Simulation summary

Task: estimate the LC-ωPBE-D3(BJ)/SMD//B3LYP-D4 result for NH3-assisted hydrolysis of the Si–N bond in the SiCN cluster model Si(CH3)(OH)2-NHSiH3 in aqueous solution (3 further explicit waters, etchant at 1 mol/L, an alternative to the lowest path found, associative path) (remark: this method missed its lab check; ωB97M-V's Si-N barriers are far below those from measured etch rates).
Answer: free energy of activation ΔG_act (25 °C, max. rise from reactants or any prior minimum) 86.0 kJ/mol

Task: estimate the PBEsol ΔSCF on HSE06 geometries result for an O atom (bonded to 3 Hf at 2.06 to 2.56 Å and 1 Zn at 2.13 Å; 2.2 Å from the defect's centre; 1.6 Å into the amorphous HfO2 from the interface) at an O vacancy (charge +2; 3.3 Å into the amorphous HfO2 from the interface) in a stack of amorphous HfO2 on an amorphous InGaZnO4 substrate (remark: atoms' shifts narrowly missed their lab check; one small model of the interface).
Answer: change in the same atom's O 1s binding energy on introducing the defect 0.44 eV, contribution of initial-state effects to the oxygen 1s XPS shift compared with the same atom without the defect 0.51 eV and core-hole screening contribution to the O 1s shift with respect to the same atom in the absence of the defect -0.07 eV

Q: What does r²SCAN+rVV10 on rescaled r²SCAN geometries give for a Br_i center in cubic trinickel silicide (Ni3Si) in Pm-3m (Br takes a site of Si and pushes that atom out, under 1 bar of Br2, if no compound forms) (remark: not checked against measurements; the small cell strains the interstitial, raising its energy)?
A: The common logarithm of the equilibrium Br-to-host atom ratio in solid solution at 100 °C is -108.4, the common logarithm of the equilibrium Br-to-host atom ratio in solid solution at 400 °C is -61.7 and the common logarithm of the equilibrium Br-to-host atom ratio in solid solution at 800 °C is -40.0.

Task: estimate the PBEsol ΔSCF on r²SCAN+rVV10 geometries result for a surface W atom (bonded to 10 W, and to 3 C of the adsorbate; 0.1 Å above the adsorbate-free surface's top heavy atom) beside intact adsorbed (benzene)(1,3-cyclohexadiene)ruthenium on bare W(110) slab (coverage 0.88 per nm²) (remark: its lab check passed, but had no case like this; partly dissociated, with a bond stretched by over 18%).
Answer: BE(W 4f7/2) relative to the Fermi edge with single-line experimental calibration 31.29 eV and W 4f7/2 core-level shift with respect to the substrate line -0.11 eV